Computed values

Within CCSD(T)//ωB97X-D3(BJ), the gas-phase dissociative ionization e⁻ + SnMe2(NH2)2 → SnMe(NH2)2⁺ + CH3 + 2 e⁻ (remark: not checked against measurements) is found to have a thermochemical threshold energy at 0 K of 9.19 eV.

A Zn atom (bonded to 4 O; 3.15 Å from the defect) at interstitial H (charge +1; as a hydroxyl; nearest metals Zn at 2.4 Å, In at 2.5 Å, Ga at 2.5 Å, Ga at 2.5 Å and Zn at 2.6 Å) in non-crystalline In–Ga–Zn oxide with [In]:[Ga]:[Zn] = 2:1:2 was studied in HSE06 on r²SCAN geometries (remark: such values missed their lab check; a learned potential made the glass), where its quadrupole coupling C_Q of ⁶⁷Zn equals 33.1 MHz.

GaN (space group P63mc) with 2.08% Si occupancy of the N sites (9.2×10²⁰ Si atoms per cm³) (periodically doped with neutral impurities, r2SCAN cell parameters from before doping, excluding SOC) was studied in TASK on r²SCAN geometries (remark: not checked against measurements; one dopant per cell can't show mixed charge states), where its number of free carriers per dopant in the host's bands equals 0.00.

A Cu–B defect pair (Cu_i–B_Si) in low quartz (SiO2) (lowest-energy configuration for each charge state) was studied in HSE06 hybrid DFT (remark: the supercell may bias an open shell's anisotropy; not checked against measurements), where its change in formation energy at a hydrostatic volume change of -1.5% (charge +1, Fermi level at the valence band top) equals -34 meV, its change in formation energy at a hydrostatic volume change of +1.5% (charge +1, Fermi level at the valence band top) equals 39 meV, its change in formation energy at -2% biaxial strain in the (001) plane (charge +1, Fermi level at the valence band top) equals -29 meV, its change in formation energy at +2% biaxial strain in the (001) plane (charge +1, Fermi level at the valence band top) equals 64 meV, its change in formation energy at -1% strain under uniaxial stress along [100] in the most favourable orientation (charge +1, Fermi level at the valence band top) equals -24 meV and its change in formation energy at +1% strain under uniaxial stress along [100] in the most favourable orientation (charge +1, Fermi level at the valence band top) equals 0 meV.

MoO2Cl2 adsorbed on Si-terminated Mo3Si(110) was studied in optB88-vdW//rev-vdW-DF2 (remark: the same calculation in rev-vdW-DF2 missed its lab check on binding energies), where its harmonic free energy of adsorption at 10 Pa (200 °C) equals -1.50 eV, its harmonic free energy of adsorption at 10 Pa (300 °C) equals -1.20 eV and its harmonic free energy of adsorption at 10 Pa (400 °C) equals -0.91 eV.

Within transition-state theory on r²SCAN+rVV10, the reaction Si-O + H2 → Si-H + H-O of one molecule with one Si-O bond in non-crystalline Si2N2O (for one representative 1.64 Å Si–O bond, attacked Si coordinated by 1 O and 3 N, leaving O by 2 Si, Si–O–Si angle 157°) (remark: not checked against measurements; a learned potential made the glass; may be several orders of magnitude too high; no tunnelling or back reaction) is found to have a log10 of the rate constant in s⁻¹ (once the molecule is beside the bond, 25 °C) of -34.3 and a log10 of the rate per bond in s⁻¹ (in equilibrium with the gas at 1 bar, 25 °C) of -42.4.

Cleavage along the (110) plane of S1 Zn1 [F-43m, cubic] (zinc and sulfur in the top layer of each fracture surface, split between planes spaced 1.91 Å apart) was studied in r2SCAN meta-GGA, where its traction (at a rigid opening of 1.05 Å) equals 9.80 GPa, its traction (at a rigid opening of 1.4 Å) equals 6.31 GPa, its traction (at a rigid opening of 1.9 Å) equals 3.21 GPa, its traction (at a rigid opening of 2.6 Å) equals 1.09 GPa and its traction (at a rigid opening of 3.6 Å) equals 0.18 GPa.

Ni on the Zn site (Ni_Zn) in wurtzite ZnO (charge +1, spin 3/2, about C3v symmetry, nucleus: O with 4 Zn at 1.96 to 1.98 Å, 4.94 Å from the atom with the most spin, mean of 3 alike) was studied in DD-PBE0 on HSE06 geometries, where its isotropic ¹⁷O hyperfine coupling a equals -0.42 MHz, its axial ¹⁷O hyperfine coupling b (A∥ = a + 2b) equals -0.32 MHz, its quadrupole coupling eQVzz/h of ¹⁷O equals -0.34 MHz and its net spin on the atom (in its Voronoi cell) equals 0.004 electrons.

a free-standing brookite TiO2 nanosheet with (100) faces and 6 cation layers (indexed with a = 9.2 Å, b = 5.4 Å, c = 5.1 Å, coverage of 1 H2O per 28 Å² on each surface) was studied in one-shot HSE06 on r²SCAN+rVV10 orbitals and geometries (remark: not checked against measurements; sensitive to the arrangement of H; one-shot gaps come out too wide in this compound; the k-mesh can miss a band edge), where its electron affinity (mean of both faces) equals 3.95 eV and its theoretical band gap (counting any surface states) equals 4.25 eV.

One Xe atom in amorphous SiOCN containing 11 atomic percent hydrogen (modeled as Si40O40N18C10H14) (at rest in the deepest energy well of a single cell, centered 2.84 Å from the closest atom of the undisturbed matrix, with a closest contact of 2.87 Å between Xe and H) was studied in r²SCAN+rVV10 (remark: the glass is a bond-switching model), where its Bader charge of Xe equals 0.03 e, its largest displacement of an atom of the glass equals 0.15 Å and its strain energy of the glass equals 0.01 eV.

Within transition-state theory on r²SCAN+rVV10, HfCl4 adsorbed on a full inhibitor layer of aniline (bound by aniline + OH* → C6H6N* + H2O; 4.5 per nm²) on a-Al2O3 with an OH site density of 7.2 sites/nm² (supercell area 1.11 nm², p_gas = 10 Pa) (remark: not checked against measurements; one patch of a glass that a learned potential made; the slab has a lower form; with estimated vibrations) is found to have a log10 of the equilibrium fractional coverage by the intact molecule, ignoring reactions (250 °C) of -10.3.

Within HSE06-D3(BJ)//r²SCAN+rVV10, an inhibitor layer of methanethiol (bound by MeSH + NH2* → CH3S* + NH3) on amorphous Si3N4 film surface with NH2 and NH site densities of 4.3 and 4.3 nm⁻², respectively (lateral cell area: 1.16 nm²) (remark: r2SCAN+rVV10 missed its lab check on layers' densities and losses; one patch of a glass that a learned potential made; the slab has a lower form; this layer may not form) is found to have a reaction energy per added molecule (from 0 to 0.9 per nm²) of -0.36 eV, a reaction energy per added molecule (from 0.9 to 1.7 per nm²) of -0.28 eV, a reaction energy per added molecule (from 1.7 to 2.6 per nm²) of -0.21 eV, a reaction energy per added molecule (from 2.6 to 3.4 per nm²) of -0.09 eV and a reaction energy per added molecule (from 3.4 to 4.3 per nm²) of 0.39 eV.

gaseous Al(NCO) (name: (isocyanato)aluminium) was studied in r²SCAN-D4//ωB97X-D3(BJ) (remark: not checked against measurements), where its vertical ionization energy equals 9.05 eV and its adiabatic ionization energy equals 8.84 eV.

A Zr atom (bonded to 7 O at 2.03 to 2.80 Å; 4.9 Å into the amorphous Hf0.5Zr0.5O2 from the interface) in a stack of amorphous Hf0.5Zr0.5O2 on amorphous SiO2 was studied in PBEsol ΔSCF on HSE06 geometries (remark: atoms' shifts narrowly missed their lab check; one small model of the interface), where its core-level Zr 3d binding-energy shift (relative to the mean line inside the amorphous Hf0.5Zr0.5O2) equals -0.21 eV, its initial-state part of the Zr 3d shift (relative to the mean line inside the amorphous Hf0.5Zr0.5O2) equals -0.23 eV and its final-state (screening) part of the Zr 3d shift (relative to the mean line inside the amorphous Hf0.5Zr0.5O2) equals 0.02 eV.

Within r2SCAN meta-GGA, cation-codoped polar orthorhombic Hf0.5Zr0.5O2 containing Al (6.25% of cation sites) and W (3.12% of cation sites) (stress-free, one Zr15Hf14Al2WO64 SQS, monodomain, 1 = long axis, 3 = polarization direction with fluorite as the nonpolar reference) (remark: not checked against measurements) is found to have a piezoelectric constant e33 of -2.01 C/m², a piezoelectric constant e31 of -3.08 C/m², a piezoelectric constant e32 of -1.92 C/m², a piezoelectric constant e15 of -0.55 C/m² and a piezoelectric constant e24 of 0.76 C/m².

perovskite SrTiO3 with 1 La and 1 Li both substituting for Sr per 8 formula units (lowest arrangement found, stress-free, space group Amm2, pseudocubic axes a ≤ b ≤ c) was studied in PBEsol on r²SCAN+rVV10 geometries (remark: not checked against measurements), where its mean Born effective charge of Sr along a equals 2.49 e, its mean Born effective charge of Sr along b equals 2.57 e, its mean Born effective charge of Sr along c equals 2.57 e, its mean Born effective charge of Li along a equals 1.28 e, its mean Born effective charge of Li along b equals 1.20 e and its mean Born effective charge of Li along c equals 1.20 e.

gaseous nPr (name: propyl radical) was studied in binary-encounter-Bethe (BEB) theory on Hartree-Fock orbitals with an ωB97M-V threshold (remark: not checked against measurements), where its total electron-impact ionization cross section at 70 eV equals 8.27 Å², its total electron-impact ionization cross section at 100 eV equals 8.04 Å², its total electron-impact ionization cross section at 200 eV equals 6.34 Å², its total electron-impact ionization cross section at 500 eV equals 3.69 Å² and its total electron-impact ionization cross section at 1000 eV equals 2.23 Å².

the (0001) twin grain boundary in WC-structure MoP was studied in DFT (PBEsol) (remark: not checked against measurements), where its work of separation equals 6.10 J/m².

A C atom (bonded to 3 H and C; 3.8 Å above the adsorbate-free surface's top heavy atom) of intact adsorbed acetylacetone (enol) on half-monolayer (2×1) phase of O in triply coordinated sites on Mo(110) (surface coverage 0.89 nm⁻²) was studied in r²SCAN ΔSCF on r²SCAN+rVV10 geometries (remark: its lab check passed, but had no case like this; at best metastable, as a reacted form is lower; the hole is probably overscreened in this small cell), where its core-level C 1s binding energy (from the Fermi level, calibrated to one measured line) equals 285.66 eV.

Within optB88-vdW//rev-vdW-DF2, the reaction Ta(CH3)Cl4* → TaCl4* + CH3* on Al-terminated Al3Ta(110) (remark: this method puts whole depositions too far uphill; the program warned about an electronic state) is found to have a reaction energy (each species adsorbed separately) of -0.82 eV.

Within r2SCAN meta-GGA, the Si monovacancy on C40 NbSi2(10-10) with Si termination (lowest-energy displacement pattern found for the top atoms in the termination's own unit cell) (remark: not checked against measurements) is found to have a Vineyard attempt frequency (along [010]) of 16 THz and a magnitude of the saddle's imaginary frequency (along [010]) of 3.6 THz.

Within r2SCAN meta-GGA, an O atom (bonded to 1 In, 1 Ga and 2 Zn; 2.68 Å from the defect) at an O vacancy holding one H (charge -1; as H on metal; the missing O was bonded to 1 In and 2 Zn; nearest metals Zn at 1.9 Å, In at 2.2 Å, Zn at 2.4 Å, Ga at 3.0 Å and Zn at 3.5 Å) in amorphous InGaZnO4 (a-InGaZnO4) (remark: such values missed their lab check; a learned potential made the glass; metals trap two of the electrons, and in HSE06 such forms are almost never as stable as charge +1) is found to have a quadrupole coupling C_Q of ¹⁷O of -3.01 MHz and a field-gradient asymmetry η of 0.42.

Within PBEsol on r²SCAN geometries, Ru interstitial migration in B2 Hf1 [P6/mmm, hexagonal] (remark: not checked against measurements) is found to have a migration barrier (within the (001) plane) of 2.38 eV, a upper bound on the migration barrier (in all three dimensions) of 3.26 eV, an energy of the true interstitial above the lowest form, where it takes a host atom's site of 2.11 eV and a migration barrier as a true interstitial, never resting on a host atom's site of 0.27 eV.

AlN:Yb (25 cat%), layered hexagonal structure with the layers fixed flat (relaxed lattice parameters and positions (zero stress), one Al36Yb12N48 SQS, no configurational averaging) was studied in r²SCAN+rVV10, where its volume per cation site equals 22.55 Å³ and its c/a ratio equals 1.281.